Computed values

tungsten substituting for hafnium near the interface of amorphous HfO2 on amorphous SiO2, 0.3 Å into the amorphous HfO2 from interface 2, at a site bonded to 7 O
functional: TASK
remark: one site in one model; shallow levels aren't counted; includes a wider rearrangement of the stack
thermodynamically stable charge state with EF at the valence band maximum of amorphous HfO2: 2 e
equilibrium charge state at EF = EC in a-HfO2: -4 e

an O vacancy near the interface of amorphous HfO2 on amorphous Al2O3, 1.9 Å into the amorphous HfO2 from interface 1, at a site bonded to 3 Hf
functional: TASK
remark: one site in one model; shallow levels aren't counted; the defect moves or rebonds away from this site; a lower structure may be missing
thermodynamically stable charge state with EF at the valence band maximum of amorphous HfO2: 2 e
equilibrium charge state at EF = EC in a-HfO2: -2 e